tetragonal perovskite lead(II) titanate, Pt at an interstitial site
functional: r2SCAN with HSE06 band edges
remark: a lower state may be missing; a further charge may be stable
only thermodynamically stable charge state: 2 e